Simulation summary

In2Se (indium(I) selenide) in R-3m | HISS | density of states within about 0.4 eV of the Fermi level 0.266 states/eV per atom
CsKAgF5 in Pmmm, 3 + 3 superlattice | optPBE-vdW | density of states within about 0.4 eV of the Fermi level 0.442 states/eV per atom
LaRuAl3 in Pm-3m | revTPSS | density of states within about 0.4 eV of the Fermi level 0.300 states/eV per atom
ScNiZn in Imma | WC | density of states within about 0.4 eV of the Fermi level 0.797 states/eV per atom
ScNi in Pm-3m | PBEsol | density of states within about 0.4 eV of the Fermi level 0.697 states/eV per atom
CaLaTe2 in P4/mmm | vdW-DF-cx | density of states within about 0.4 eV of the Fermi level 0.404 states/eV per atom
Co4CuAg in P4/mmm, 1 + 1 superlattice | AM05 | density of states within about 0.4 eV of the Fermi level 0.955 states/eV per atom | spin polarisation near the Fermi level -54.28 % | largest spin moment on one atom 1.562 μB
SnBiSe3 in P21/m | LDA | density of states within about 0.4 eV of the Fermi level 0.406 states/eV per atom